cubic pyrochlore calcium pyroniobate, O vacancy (V$_{\mathrm{O}}$), site 8a: 0.12 0.12 0.12
functional: DD-RSH-CAM
remark: further charges may be stable; The perfect crystal gains by a distortion that a defect or a carrier set off in another calculation, so it is probably unstable at 0 K, and these numbers are for the undistorted form
transition level above valence band (+2/0): 3.00 eV
transition level below conduction band (+2/0): 0.74 eV

monoclinic ZrO2 (P21/c), N on O's site next to interstitial F
functional: HSE06
remark: N_O–F_i(+6) can rearrange into a lower defect; the host may rearrange around N_O–F_i(+6); N_O–F_i(+6) may not be converged; N_O–F_i(+4) can rearrange into a lower defect; the host may rearrange around N_O–F_i(+4); N_O–F_i can rearrange into a lower defect
transition level above valence band (+6/+4): 0.54 eV
transition level below conduction band (+6/+4): 4.66 eV

orthorhombic germanium monosulfide (Pnma), Ni atom occupying a Ge lattice site (Ni$_{\mathrm{Ge}}$)
functional: HSE06
transition level above valence band (0/-1): 1.02 eV
transition level below conduction band (0/-1): 0.67 eV

Mg2Ga2SeS4 (P-3m1), Fe on Mg's site
functional: r²SCAN+rVV10 with HSE06 band edges
transition level above valence band (+1/0): 0.60 eV
transition level below conduction band (+1/0): 0.74 eV

Ag1 Bi1 Ca2 S4 (Fmm2), antisite Ag on the Ca sublattice (Ag$_{\mathrm{Ca}}$)
functional: HSE06
remark: further charges may be stable
transition level above valence band (0/-1): 0.00 eV
transition level below conduction band (0/-1): 1.31 eV

M'-LuTaO4 (P2/c), W on Ta's site
functional: HSE06
transition level above valence band (+1/0): 3.72 eV
transition level below conduction band (+1/0): 2.04 eV
transition level above valence band (0/-1): 4.65 eV
transition level below conduction band (0/-1): 1.10 eV

Ag1 In5 Se8 (P$\bar{4}$2m), Mg atom occupying an In lattice site (Mg$_{\mathrm{In}}$), at (0.5, 0.5, 0.5) on the 1b Wyckoff position
functional: r²SCAN+rVV10 with HSE06 band edges
transition level above valence band (0/-1): 0.18 eV
transition level below conduction band (0/-1): 1.00 eV

As4 Ga2 Mg1 Si1 (I$\bar{4}$2m), Sn atom occupying a Ga lattice site (Sn$_{\mathrm{Ga}}$)
functional: HSE06
transition level above valence band (+1/0): 1.54 eV
transition level below conduction band (+1/0): 0.01 eV

hexagonal gallium(III) nitride, interstitial N adjacent to a Sn atom occupying a Ga lattice site (N$_{\mathrm{i}}$–Sn$_{\mathrm{Ga}}$)
functional: r²SCAN
transition level above valence band (+2/+1): 0.82 eV
transition level above valence band (+1/0): 1.24 eV

MgNH (P6/m), C on N's site
functional: HSE06
transition level above valence band (+3/+2): 0.42 eV
transition level below conduction band (+3/+2): 3.09 eV
transition level above valence band (+2/0): 1.57 eV
transition level below conduction band (+2/0): 1.94 eV
transition level above valence band (0/-1): 2.56 eV
transition level below conduction band (0/-1): 0.95 eV

Ag1 Hf1 K1 Se1 Te2 (P2$_1$/m), Ni atom occupying a Hf lattice site (Ni$_{\mathrm{Hf}}$)
functional: r²SCAN+rVV10 with HSE06 band edges
remark: further charges may be stable
transition level above valence band (-1/-2): 0.28 eV
transition level below conduction band (-1/-2): 0.34 eV

benitoite-type BaSi$_4$O$_9$, Si vacancy (V$_{\mathrm{Si}}$), 6k site at (0.45, 0.03, 0.25)
functional: r²SCAN with HSE06 band edges
transition level above valence band (+2/+1): 1.17 eV
transition level below conduction band (+2/+1): 5.02 eV
transition level above valence band (+1/0): 1.31 eV
transition level below conduction band (+1/0): 4.88 eV
transition level above valence band (0/-1): 2.20 eV
transition level below conduction band (0/-1): 3.99 eV

o-hafnia (Pca2$_1$), Mg atom occupying a Hf lattice site adjacent to a F atom occupying an O lattice site (Mg$_{\mathrm{Hf}}$–F$_{\mathrm{O}}$)
functional: PBE0
transition level above valence band (-1/-3): 6.18 eV

R-niobium(V) oxide, F atom occupying an O lattice site (F$_{\mathrm{O}}$), lattice site 4i, frac. coords [0.15, 0, 0.51]
functional: DD-RSH-CAM
remark: further charges may be stable
transition level above valence band (+1/0): 4.34 eV
transition level below conduction band (+1/0): 0.69 eV

molybdenum sulfide selenide (MoSeS) (P$\bar{3}$m1), F atom occupying a Se lattice site (F$_{\mathrm{Se}}$)
functional: HSE06
transition level above valence band (+1/0): 0.36 eV
transition level below conduction band (+1/0): 0.90 eV

As2 O6 Sr1 (P$\bar{3}$1m), interstitial As (As$_{\mathrm{i}}$)
functional: r²SCAN with HSE06 band edges
transition level above valence band (0/-1): 4.81 eV
transition level below conduction band (0/-1): 0.79 eV

zinc blende Ge$_{0.5}$Si$_{0.5}$, Be atom occupying a Ge lattice site (Be$_{\mathrm{Ge}}$)
functional: r²SCAN with HSE06 band edges
remark: further charges may be stable
transition level above valence band (0/-1): 0.03 eV
transition level below conduction band (0/-1): 1.07 eV
transition level above valence band (-1/-2): 0.13 eV
transition level below conduction band (-1/-2): 0.97 eV

zinc blende ZnS, antisite S on the Zn sublattice (S$_{\mathrm{Zn}}$)
functional: r²SCAN with HSE06 band edges
transition level above valence band (+2/+1): 0.26 eV
transition level below conduction band (+2/+1): 3.11 eV
transition level above valence band (+1/0): 0.73 eV
transition level below conduction band (+1/0): 2.64 eV
transition level above valence band (0/-1): 1.98 eV
transition level below conduction band (0/-1): 1.39 eV

Bi3GaS6 (Cmc21), Mg on Ga's site
functional: DD-RSH-CAM
transition level above valence band (+1/-1): 1.02 eV
transition level below conduction band (+1/-1): 1.10 eV

4H-silicon carbide, antisite Si on the C sublattice adjacent to a Sc atom occupying a Si lattice site (Si$_{\mathrm{C}}$–Sc$_{\mathrm{Si}}$)
functional: HSE06
transition level above valence band (+3/+1): 0.90 eV
transition level below conduction band (+3/+1): 2.24 eV
transition level above valence band (+1/0): 0.91 eV
transition level below conduction band (+1/0): 2.23 eV
transition level above valence band (0/-1): 1.42 eV
transition level below conduction band (0/-1): 1.72 eV

ordered Ga$_{0.5}$Al$_{0.5}$P (P$\bar{4}$m2), P vacancy (V$_{\mathrm{P}}$)
functional: r²SCAN with HSE06 band edges
remark: further charges may be stable
transition level above valence band (+3/+1): 0.24 eV
transition level below conduction band (+3/+1): 2.05 eV
transition level above valence band (+1/0): 1.47 eV
transition level below conduction band (+1/0): 0.81 eV
transition level above valence band (0/-1): 1.56 eV
transition level below conduction band (0/-1): 0.73 eV

Ruddlesden-Popper SrLa$_2$Al$_2$O$_7$, Mg atom occupying an Al lattice site (Mg$_{\mathrm{Al}}$)
functional: r²SCAN with HSE06 band edges
remark: further charges may be stable
transition level above valence band (0/-1): 0.90 eV
transition level below conduction band (0/-1): 3.48 eV

In2 Mo1 O10 Te2 (P2$_1$/c), N atom occupying an O lattice site (N$_{\mathrm{O}}$), on the 4e position, fractional coordinates 0.08, 0.05, 0.33
functional: DD-RSH-CAM
transition level above valence band (0/-1): 2.17 eV
transition level below conduction band (0/-1): 2.62 eV

Sr2Bi2O2S3 (C2/m), O vacancy
functional: r²SCAN with HSE06 band edges
transition level above valence band (+2/0): 0.97 eV
transition level below conduction band (+2/0): 1.11 eV